Calculated properties

[r2SCAN+rVV10] Ba3AsN (C2/m): occupation n_2p per N atom = 4.7, occupied N 2p band centre relative to the VBM = -1.26 eV
[r2SCAN+rVV10] C15H13ClN4O4 (P-1): occupation n_2p per N atom = 3.4, occupied N 2p band centre relative to the VBM = -4.40 eV, occupation n_3p per Cl atom = 1.4, occupied Cl 3p band centre relative to the VBM = -7.82 eV